Simulation summary

DFT-HSE06 gives BaTb2MgO5 (Pnma) (remark: 4f levels left out) a calculated least direct gap of 4.96 eV.
HSEsol gives Lu$_{8}$FeGe$_{3}$O$_{20}$ (P1, triclinic) a calculated least direct gap of 2.51 eV, a density of 7.87 g/cm³ and an energy above competing phases of 60 meV/atom.